DFT results

Formula & System & Method & Remark & Effective formation energy at 300 °C relative to the stoichiometric bulk crystal [eV] \\
\hline
adatom of silicon on the Si-terminated (100) facet of PdSi in the MnP structure & non-reconstructed surface & r2SCAN meta-GGA & not checked against measurements; another, rearranged cut of this plane is lower; this ideal face wouldn't be stable in equilibrium & -0.88 \\